Simulation summary

Er2Al3Si2 (space group C2/m) by r²SCAN => elastic constant (C46) 1.4 GPa
lithium silver nickel fluoride Li2AgNiF6 (space group P1, #1) by r2SCAN+U => net magnetic moment 0.1 μB/atom
intermetallic Cu6AuZn5 (space group Immm, #71) by r²SCAN (remark: metallic, and in good metals electrons carry most of the heat) => bulk over shear modulus 4.07, longitudinal sound speed 4.35 km/s, transverse sound speed 1.87 km/s, mean sound speed 2.12 km/s, Debye temperature 269 K, minimum lattice thermal conductivity 0.82 W/(m K)
ZnSnAsP (space group Cc, #9) by r²SCAN => electron density of states mass 0.064 m_e, effective density of conduction states at 300 K 4.1e+17 per cm³, distance to the next conduction band 0.66 eV, hole mass 0.34 m_e, hole density of states mass 0.68 m_e, effective density of valence states at 300 K 1.4e+19 per cm³